Computed values

Task: estimate the rev-vdW-DF2 result for SiH3 on F-precovered (12.3 F/nm²) Ru/Si-terminated CsCl-type RuSi(110) (periodic surface cell of 0.97 square nanometres) (remark: the surface itself rearranges; the layer rearranges into a lower form than its reference; may include a further rebuilding of the surface).
Answer: shortest interfacial Si–Ru bond, adsorbate Si to surface Ru 2.40 Å, minimum Si-Si bond length between adsorbate and surface 2.83 Å, shortest interfacial H–Ru bond, adsorbate H to surface Ru 1.66 Å and longest Si–H bond in the adsorbed species 1.83 Å

Q: What does rev-vdW-DF2 give for Si2H6 adsorbed on Ru(0001) precovered with 5.9 Cl per nm² (1.02 nm² cell) (remark: an adsorbate has partly split; it may split as it lands)?
A: The shortest interfacial Si–Ru bond, adsorbate Si to surface Ru is 2.37 Å, the shortest interfacial H–Ru bond, adsorbate H to surface Ru is 1.69 Å, the longest Si–H bond in the adsorbed species is 1.83 Å and the Si–Si bond distance in the adsorbate is 2.83 Å.